compound	symmetry	system	method	remark	E_form [eV]
Zn4CdMgS6	R3, rhombohedral	neutral sulfur vacancy (next to 1 Cd, 1 Mg and 2 Zn), 48-atom cell, from the pure elements	DFT-PBEsol	-	2.95
Ni9PdHf2	P4/mmm, tetragonal	neutral palladium vacancy, 48-atom cell, from the pure elements	r2SCAN+rVV10	doubtful: it includes the strain energy of another functional's geometry	1.62